First-principles data

Crystal; System; Theory; Remark; Result
GaF3(01-12) surface at a six-coordinate site; reaction Ga(CH3)* + 2 F* → Ga vacancy + GaF2(CH3)(g) at a top Ga atom (originally bonded to 6 F), simulation cell with a 2.01 nm² cross-section parallel to the surface; ωB97M-V//r2SCAN+rVV10; "not checked against measurements; a state may be metastable"; ΔE_des of the etch product 4.09 eV
180° domain wall on the (11-20) plane in wurtzite Al0.500Mg0.250Ti0.250N; {11-20} inversion domain boundary, 240 sites, one random draw of the alloy disorder; r2SCAN on r2SCAN+rVV10 geometries; not checked against measurements; "areal energy density of the domain wall 206 mJ/m²; mean barrier for uniform one-step translation of the domain wall without kinks or nuclei 155 mJ/m²"